When monoclinic Lu4Ta2O11 [C2, #5] is calculated with PBE, the density ρ is 9.88 g/cm³ and the cohesive energy is 7.21 eV/atom.
When K2AgVS4 [I-42m] is calculated with r2SCAN+rVV10, the density ρ is 3.29 g/cm³ and the cohesive energy is 3.84 eV/atom.
We ran r2SCAN+U on triclinic NiMnTi2O6 [P1, #1] and found that its formation enthalpy is -2.62 eV/atom.
When hexagonal SrTa2O6 [P63/mcm, #193] is calculated with r2SCAN, the density ρ is 6.94 g/cm³, the decomposition energy ΔEd (compound minus competing phases) is 40 meV atom⁻¹ and the cohesive energy is 7.12 eV/atom.
When orthorhombic In4As2Se3 [Imm2, #44] is calculated with r2SCAN+rVV10, the net spin moment is 0.00 Bohr magnetons per atom.
When hexagonal NaSrP [P-62m, #189] is calculated with r2SCAN, the net spin moment is 0.00 Bohr magnetons per atom.
When tetragonal Li2WSe4 [I-42m, #121] is calculated with r2SCAN, the net spin moment is 0.00 Bohr magnetons per atom.
We ran optB86b-vdW on tetragonal RaGa2Cl8 [I-4, #82] and found that its net spin moment is 0.00 Bohr magnetons per atom.